First-principles data

| compound | space group | system | experiment | theory | remark | specific surface energy [J m-2] |
|---|---|---|---|---|---|---|
| Zr4CuAl7 | P-3m1 | (01-13) surface | - | r2SCAN | - | 1.87 |
| Sr3Ca2As3 (11-20) | P6_3/mcm | - | - | r²SCAN+rVV10 | - | 0.81 |
| Pd2SiSb | P21/m | (001) surface | - | r2SCAN | - | 0.52 |
| spinel LiTi2O4 (111) | - | - | - | r2SCAN | - | 1.20 |
| SrCa2Sn3Te6 | P-3m1 | (01-14) surface | - | r²SCAN+rVV10 | - | 0.39 |
| PbZn8Be8Ge15N32 | P-4 | (112) surface | - | r2SCAN | may be polar | 2.54 |
| Cs16Rb8La8H4OF42 | P1 | (112) surface | - | r2SCAN | perhaps lowered by a distortion | 0.25 |
| Ag5MgBeAl5Te12 (10-1) | C2 | - | - | r2SCAN | - | 0.37 |
| TiPd3 (10-10) | P6_3/mmc | - | - | r2SCAN | - | 1.77 |
| RhTe | P63/mmc | (10-10) surface | - | r²SCAN+rVV10 | - | 0.77 |
| YRu2B2 (010) | Fddd | - | - | r2SCAN | - | 2.14 |
| SrPb2TeSe2 | P-3m1 | (01-12) surface | - | r²SCAN+rVV10 | - | 0.40 |
| CsMgPO4 | Pnma | (100) surface | - | r2SCAN | - | 0.57 |
| BeHfN2 (01-12) | P3m1 | - | - | r2SCAN | - | 1.45 |
| ThB2 | P6/mmm | (21-31) surface | - | r2SCAN | - | 1.89 |
| Ac3Co2Ni4B6C3 (118) | I4/mmm | NM calculation | - | PBEsol | - | 1.47 |
| TiAl3-type TaPt3 (001) | - | - | - | r2SCAN | - | 2.08 |
| alpha-tin (111) | Fd-3m | - | Sn (I41/amd): mean surface energy = 0.69 J/m² | r2SCAN | - | 0.81 |
| Hf6Ge11 (111) | P1 | - | - | r2SCAN | - | 1.35 |
| LuSc2WRu4 (112) | I4/mmm | - | - | r2SCAN | - | 2.28 |
| TaCoSi | F-43m | (100) surface, no spin | - | r2SCAN | - | 3.17 |
| defect pyrochlore CsTaTeO6 (001) | Imma | - | - | r2SCAN | may be polar | 1.22 |
| Ba2Y3Ge4 (100) | Pnma | - | - | r2SCAN | - | 0.76 |
| LiBaLaMoO6 | R3 | (10-11) surface | - | r2SCAN | - | 0.74 |